r2SCAN gives Cu_i^{×} in GaSnNaF6 [#149] (27-atom supercell, referenced to the pure elements) a formation energy of 2.9 eV.